First-principles data

## AlGaTeSe4 in I-4
LDA results
incompressibility: 29 GPa